Calculated properties

MgPtCu2 in I-4m2, No. 119 by r2SCAN meta-GGA → volume-specific absorption cross-section σ_abs/V of a small sphere in H₂O (400–700 nm) 21 μm²/μm³, volume-specific absorption cross-section σ_abs/V of a small sphere in H₂O (700–1350 nm) 4.2 μm²/μm³
TaIr2Zn in I4/mmm by r2SCAN meta-GGA → volume-specific absorption cross-section σ_abs/V of a small sphere in H₂O (400–700 nm) 9.3 μm²/μm³, volume-specific absorption cross-section σ_abs/V of a small sphere in H₂O (700–1350 nm) 3.1 μm²/μm³
CuCr5S8 in F-43m by r2SCAN meta-GGA → volume-specific absorption cross-section σ_abs/V of a small sphere in H₂O (400–700 nm) 9.9 μm²/μm³, volume-specific absorption cross-section σ_abs/V of a small sphere in H₂O (700–1350 nm) 5.0 μm²/μm³
Au3InSn3 in R-3, No. 148 by r2SCAN meta-GGA → volume-specific absorption cross-section σ_abs/V of a small sphere in H₂O (400–700 nm) 12 μm²/μm³, volume-specific absorption cross-section σ_abs/V of a small sphere in H₂O (700–1350 nm) 2.4 μm²/μm³
MgHf3Ru2 in P4/mmm, No. 123 by r2SCAN meta-GGA → volume-specific absorption cross-section σ_abs/V of a small sphere in H₂O (400–700 nm) 14 μm²/μm³, volume-specific absorption cross-section σ_abs/V of a small sphere in H₂O (700–1350 nm) 3.2 μm²/μm³
Ba3Zn2Ge3 in Cmcm, No. 63 by r2SCAN meta-GGA → volume-specific absorption cross-section σ_abs/V of a small sphere in H₂O (400–700 nm) 11 μm²/μm³, volume-specific absorption cross-section σ_abs/V of a small sphere in H₂O (700–1350 nm) 2.8 μm²/μm³
Pt12In3Ga in P4/mmm by r2SCAN meta-GGA → volume-specific absorption cross-section σ_abs/V of a small sphere in H₂O (400–700 nm) 12 μm²/μm³, volume-specific absorption cross-section σ_abs/V of a small sphere in H₂O (700–1350 nm) 3.9 μm²/μm³
SrLa2Cu2 in P4/mbm, No. 127 by r2SCAN meta-GGA → volume-specific absorption cross-section σ_abs/V of a small sphere in H₂O (400–700 nm) 30 μm²/μm³, volume-specific absorption cross-section σ_abs/V of a small sphere in H₂O (700–1350 nm) 5.5 μm²/μm³